{"compound": "Mn2Fe2PtNi3", "space_group": "Amm2", "system": "+1% uniaxial strain along [100]", "method": "DFT (PBEsol)", "longest Mn–neighbour distance in the first coordination sphere [angstrom]": 2.661, "average transverse strain [%]": -0.220}
{"compound": "CdCoO2", "space_group": "R3m", "method": "DFT (LDA)", "remark": "not the ground state", "average volume per atom [Å^3/atom]": 12.9}